{"compound": "BaPt2Zn2", "space_group": "No. 139", "method": "PET-OMAD-S (machine-learned potential)", "formation energy [eV/atom]": -0.58}
{"compound": "ScPbIO6", "space_group": "P312", "method": "hybrid DFT (HSE06)", "formation energy [eV/atom]": -1.45}
{"compound": "HfPb2Se4", "space_group": "No. 139", "method": "WC", "remark": "doubtful: it includes the strain energy of another functional's geometry", "formation energy [eV/atom]": -0.62}
{"compound": "Sb2Zn", "space_group": "No. 33", "method": "DFT (r2SCAN)", "formation energy [eV/atom]": -0.08}
{"compound": "Nb3Ir", "space_group": "Pm-3n", "method": "DFT (PBEsol)", "formation energy [eV/atom]": -0.44}
{"compound": "La2NiPd3As4", "space_group": "C222", "method": "DFT (r2SCAN)", "formation energy [eV/atom]": -0.96}
{"compound": "AuGe4Ni4PdRh2", "space_group": "No. 107", "method": "DFT (PBEsol)", "formation energy [eV/atom]": -0.40}
{"compound": "MgAuZn2", "space_group": "P4/mmm", "method": "MS2", "remark": "doubtful: it includes the strain energy of another functional's geometry", "formation energy [eV/atom]": -0.24}
{"compound": "BaCa2MgSr2", "space_group": "No. 119", "method": "DFT (LDA)", "remark": "doubtful: it includes the strain energy of another functional's geometry", "formation energy [eV/atom]": 0.03}
{"compound": "Ga2GeMgN4", "space_group": "No. 121", "method": "DFT (PBEsol)", "formation energy [eV/atom]": -0.65}
{"compound": "PtAu2Zn", "space_group": "I-4m2", "method": "hybrid DFT (HSE06)", "formation energy [eV/atom]": -0.26}
{"compound": "Al8CoNb2", "space_group": "No. 123", "method": "DFT (PBEsol)", "formation energy [eV/atom]": -0.33}
{"compound": "Ba2CuIr", "space_group": "No. 38", "method": "hybrid DFT (HSE06)", "remark": "doubtful: it includes the strain energy of another functional's geometry", "formation energy [eV/atom]": -0.07}
{"compound": "MnCuFe2Pt2Ni6", "space_group": "I4mm", "method": "DFT (PBEsol)", "formation energy [eV/atom]": -0.03}
{"compound": "AgTaZn2", "space_group": "No. 99", "method": "vdW-DF2", "formation energy [eV/atom]": 0.12}
{"compound": "BaSSe3Sr5Te2", "space_group": "No. 8", "method": "DFT (PBEsol)", "formation energy [eV/atom]": -1.96}
{"compound": "O7Sc2SnTi", "space_group": "No. 8", "method": "DFT (r2SCAN)", "formation energy [eV/atom]": -3.09}
{"compound": "Al3Au2HfNiTi2", "space_group": "No. 38", "method": "DFT (r2SCAN)", "formation energy [eV/atom]": -0.59}
{"compound": "O3SnSr", "space_group": "No. 148", "method": "r2SCAN+D3(BJ)", "remark": "doubtful: it includes the strain energy of another functional's geometry", "formation energy [eV/atom]": -2.54}
{"compound": "BaPd2Cu3", "space_group": "P6/mmm", "method": "DFT (LDA)", "formation energy [eV/atom]": -0.22}
{"compound": "Ta3Sn", "space_group": "Pm-3n", "method": "hybrid DFT (HSE06)", "formation energy [eV/atom]": -0.14}
{"compound": "AsHgKSr", "space_group": "No. 216", "method": "DFT (r2SCAN)", "formation energy [eV/atom]": -0.73}
{"compound": "NiRuTiW", "space_group": "No. 47", "method": "PET-OMat-S (machine-learned potential)", "formation energy [eV/atom]": -0.16}
{"compound": "Br2PdSe6", "space_group": "No. 2", "method": "DFT (PBEsol)", "remark": "doubtful: it includes the strain energy of another functional's geometry", "formation energy [eV/atom]": -0.14}